We ran PBEsol on r²SCAN geometries on vacancy-mediated migration of Sn in Al3Ti (space group I4/mmm) (replacing aluminum, paired with a vacancy on the Al sublattice, rich limits from elemental solids or vacancy formation energy falling to zero, secondary compounds ignored) (remark: the same calculation in r2SCAN missed its lab check; an upper bound; diffusion in real samples may be far faster) and found that its activation energy of diffusion with equilibrium vacancies, Ti-rich is 2.57 eV and its activation energy of diffusion with equilibrium vacancies, Al-rich is 3.11 eV.
We ran DFT (PBEsol) on Li in an interstitial position (Li_i) in cubic InAs (space group F-43m) (in the q = +1 charge state) and found that its d_Li–As (4 nearest As) is 2.65 Å and its d_Li–In (6 nearest In) is 3.13 Å.
We ran HSE06 on r²SCAN geometries on an O atom (bonded to 3 Ga; 3.69 Å from the defect) at an O vacancy holding one H (charge -1; as H on metal; the missing O was bonded to 2 In and 1 Ga; nearest metals In at 1.4 Å, In at 1.8 Å, Ga at 2.3 Å, Zn at 3.4 Å and Zn at 3.4 Å) in a-In–Ga–Zn–O with cation ratio In:Ga:Zn = 1:3:2 (remark: such values missed their lab check; a learned potential made the glass; metals trap two of the electrons, and in HSE06 such forms are almost never as stable as charge +1) and found that its nuclear quadrupole coupling constant C_Q of ¹⁷O is 6.34 MHz.
When an isolated Cu adatom on strained Ti(0001) (in-plane ε_xx = ε_yy = −1.5%) is calculated with transition-state theory on PBEsol (remark: not checked against measurements; the program warned about an electronic state; only a scale, as the barrier is under 3 kT), the rate constant k_hop(25 °C) per path, easiest direction is 7e+11 s⁻¹, the rate constant k_hop(100 °C) per path, easiest direction is 8.8e+11 s⁻¹, the rate constant k_hop(250 °C) per path, easiest direction is 1.1e+12 s⁻¹ and the rate constant k_hop(400 °C) per path, easiest direction is 1.3e+12 s⁻¹.
We ran DFT (PBEsol) on SrTiO3 perovskite ((001) film clamped to the lattice of SrRuO3, space group Cc, pseudocubic axes a ≤ b, single domain at 0 K and fixed strain) (remark: the same calculation in r2SCAN+rVV10 missed its lab check; functionals disagree over twofold along one direction; functionals disagree on how polar it is; the cell is polar, so this may be a frozen ferroelectric's response; its symmetry isn't settled; omits the quantum motion that keeps real SrTiO3 non-polar) and found that its smallest principal value of the zero-frequency dielectric tensor is 141, its intermediate principal static dielectric constant is 269 and its static dielectric constant ε_s (largest principal component) is 451.
When Cl at the P position (ClP) in 3C-GaP (ground-state configuration in each charge state) is calculated with HSE06 hybrid DFT (remark: not checked against measurements), the change in charged-state formation energy at E_F = VBM, q = +2, hydrostatic ΔV/V = -1.5% is 107 meV, the change in charged-state formation energy at E_F = VBM, q = +2, hydrostatic ΔV/V = +1.5% is -107 meV, the formation energy shift for q = +2 at E_F = E_V under -2% in-plane biaxial strain on (001), energetically preferred orientation is 308 meV, the formation energy shift for q = +2 at E_F = E_V under +2% in-plane biaxial strain on (001), energetically preferred orientation is 94 meV, the change in defect formation energy at -1% strain under uniaxial stress along [110] for charge state +2, most favorable orientation, Fermi level at the VBM is 158 meV and the change in defect formation energy at +1% strain under uniaxial stress along [110] for charge state +2, most favorable orientation, Fermi level at the VBM is 25 meV.
We ran r2SCAN meta-GGA on an In atom (bonded to 5 O at 2.06 to 2.53 Å) in amorphous In-Ga-Zn oxide (In:Ga:Zn = 5:1:3) (defect-free, quenched sample 2) (remark: such values missed their lab check, which had only other elements; a learned potential made the glass) and found that its quadrupole coupling constant C_Q of ¹¹⁵In is 279 MHz and its electric field gradient asymmetry parameter is 0.44.
When the F–F complex (F_O–F_i) in bixbyite In2O3 (charge +1, spin 1/2, about C1 symmetry, nucleus: O with 4 In at 2.21 to 2.26 Å and 1 O at 2.46 Å, 2.46 Å from the atom with the most spin) is calculated with r²SCAN on HSE06 geometries (remark: in a test radical the isotropic part was over 25% off the all-electron value), the ¹⁷O A_iso is -44.3 MHz and the anisotropic ¹⁷O hyperfine coupling constant b (A∥ = a + 2b) is -53.6 MHz.
When star-C4 adsorbed on Ru/Si-terminated CsCl-type RuSi(110) (star-C4: three bare carbon atoms around a fourth) is calculated with optB88-vdW//rev-vdW-DF2 (remark: the same calculation in rev-vdW-DF2 missed its lab check), the E_form using CH4 gas and H2 gas as references is 8.45 eV.
When gaseous Sn(OH)(acac)⁻ (doublet, anion of: (acetylacetonato)(hydroxo)tin) is calculated with ωB97X-D3(BJ), the charge on the Sn atom from Hirshfeld population analysis (HPA) is 0.28 e, the hydroxo ligand Hirshfeld charge q(OH) is -0.35 e, the Hirshfeld charge on the acac ligand is -0.94 e, the net Hirshfeld spin population at the Sn site is 0.04, the Hirshfeld ρ_s(OH ligand) is 0.00 and the Hirshfeld spin population on the acetylacetonato ligand is 0.95.
When LaI2 (space group I4/mmm) (r2SCAN lattice parameters and atomic positions) is calculated with PBEsol + Boltzmann transport with a constant mean free path (remark: the same calculation in r2SCAN missed its lab check; without dispersion, so weakly bound layers or chains may lie too far apart; the mean Hall coefficient's sign depends on the scattering that is assumed; so anisotropic that a polycrystal's value can lie far from the mean; numerically unsure, as it hardly conducts in one direction), the ordinary low-field Hall coefficient R_H for B ∥ a at 295 K (negative for electrons) is 4.47 ×10⁻¹⁰ m³/C, the initial slope dρ_H/dB of the ordinary Hall resistivity at 295 K for B ∥ c (negative if electron-like) is 6.07 ×10⁻¹⁰ m³/C and the direction-averaged initial slope dρ_H/dB of the ordinary Hall resistivity at 295 K (negative if electron-like) is 5.00 ×10⁻¹⁰ m³/C.
We ran r2SCAN meta-GGA on an O atom (bonded to 3 In; 3.25 Å from the defect) at interstitial H (charge -1; as a hydroxyl; nearest metals Ga at 2.4 Å, Zn at 2.5 Å, In at 3.1 Å, Ga at 3.4 Å and Zn at 3.6 Å) in low-density a-InGaZnO4 (ρ = 5.53 g/cm³) (remark: such values missed their lab check; a learned potential made the glass; metals trap two of the electrons, and in HSE06 such forms are almost never as stable as charge +1; includes a lasting rearrangement of the glass; the sign means little, as η is near 1) and found that its nuclear quadrupole coupling constant C_Q of ¹⁷O is 3.40 MHz and its electric field gradient asymmetry parameter is 0.98.
When Ta in place of one Mo atom 4.6 Å below the Mo(100) surface is calculated with BEEF-vdW on rescaled rev-vdW-DF2 geometries (remark: the same calculation in rev-vdW-DF2 missed its lab check on pure metals), the reaction energy ΔE for host + Ta(s) → Ta-substituted host + Mo(s) is -0.34 eV.
We ran HSE06-D3(BJ)//r²SCAN+rVV10 with a CCSD(T) cluster correction on the etch step (*O)3SiH + HF(g) + NH3(g) → (*O)2SiHF + *OH + NH3(g) (HF breaking the Si-O back bond, with NH3 as the proton's relay) on α-cristobalite SiO2(101) with 4.9 Si-H per nm² (1.63 nm² surface cell) (remark: not checked against measurements) and found that its co-adsorption energy of the two reactant molecules (negative if bound) is -0.80 eV, its relative energy of the separated products (separated reactants = 0) is 0.15 eV and its energy of reaction from infinitely separated reactants to surface-bound products prior to desorption is -0.39 eV.
When HNEt2 adsorbed on amorphous HfO2 with 6.7 OH per nm² (non-dissociative adsorption, θ = 0.84 nm⁻²) is calculated with r²SCAN+rVV10 (remark: one small patch, and a learned potential made the glass), the net Bader charge of the adsorbate is 0.05 e and the vacuum-level change caused by the adsorbate is -0.40 eV.
We ran HSE06 hybrid DFT on an N vacancy close to the Si3N4/Al0.25Ga0.75N interface for the two polar orientations of Al0.25Ga0.75N (Si3N4/Al0.25Ga0.75N interface #2 (N-polar, (000-1)), 4.0 Å on the amorphous Si3N4 side, bonded to 3 Si) (remark: one site in one model; not converged with the cell's size; this method missed its lab check; includes rebonding) and found that its configuration coordinate displacement ΔQ for the +3/+1 transition is 11.8 amu^½ Å.